Simulation summary

According to PBEsol, ordered Hf0.75Zr0.25Fe [P4/mmm] has a volume of 15 Å³ per atom.

According to PBEsol, CdTi2C [R-3m] has a volume of 15 Å³ per atom.